the Ba2N(11-20) surface (R-3m, rhombohedral) (9.8 Å thick) was studied in DFT-PBEsol, where its near-Fermi-level density of states (DOS, window half-width ≈ 0.2 eV) equals 0.449 states/eV per atom.

Within DFT (LDA), the orthorhombic FeB4(010) surface (7.9 Å thick) (remark: doubtful) is found to have a near-Fermi-level density of states (DOS, window half-width ≈ 0.2 eV) of 0.363 states/eV per atom.

Within PBE+D3(BJ), a two-dimensional crystal of 1T-VTe2 (4-layer) is found to have a near-Fermi-level density of states (DOS, window half-width ≈ 0.2 eV) of 0.659 states/eV per atom, a near-EF spin polarization of -2.80 % and a highest spin moment of any atom of 0.689 μ_B.

the CoCuAl2(010) surface (Cmmm, orthorhombic) (14.0 Å thick) was studied in DFT-PBE, where its near-Fermi-level density of states (DOS, window half-width ≈ 0.2 eV) equals 0.703 states/eV per atom.

CaF2-type NiSi2 was studied in DFT-PBEsol, where its near-Fermi-level density of states (DOS, window half-width ≈ 0.2 eV) equals 0.294 states/eV per atom and its mean magnitude of the group velocity on the Fermi surface equals 6.676 10⁵ m/s.

In2AsBi (P4mm, tetragonal) was studied in rev-vdW-DF2, where its near-Fermi-level density of states (DOS, window half-width ≈ 0.2 eV) equals 0.298 states/eV per atom and its mean magnitude of the group velocity on the Fermi surface equals 5.879 10⁵ m/s.

Within r2SCAN+rVV10, a (010)-cut slab of IrNiSi2 (~12 Å thick, indexed on the ordered crystal's axes) is found to have a near-Fermi-level density of states (DOS, window half-width ≈ 0.2 eV) of 0.309 states/eV per atom.

the Ta(111) surface (Im-3m, cubic) (7.6 Å thick) was studied in DFT (LDA), where its near-Fermi-level density of states (DOS, window half-width ≈ 0.2 eV) equals 1.151 states/eV per atom.

the Ta2NbC3(110) surface (I4/mmm, tetragonal) (4.5 Å thick) was studied in DFT-PBE, where its near-Fermi-level density of states (DOS, window half-width ≈ 0.2 eV) equals 0.391 states/eV per atom.

Within DFT-PBE, the (001) surface of TaSTe (F-43m) (16.0 Å film) is found to have a near-Fermi-level density of states (DOS, window half-width ≈ 0.2 eV) of 0.510 states/eV per atom.

the fluorite-type CoSi2(111) surface (18.6 Å thick) was studied in DFT-PBE, where its near-Fermi-level density of states (DOS, window half-width ≈ 0.2 eV) equals 0.484 states/eV per atom.

The (110) surface of BeFeCoSi (F-43m) (3.8 Å film) was studied in DFT-PBEsol (remark: doubtful), where its near-Fermi-level density of states (DOS, window half-width ≈ 0.2 eV) equals 1.518 states/eV per atom.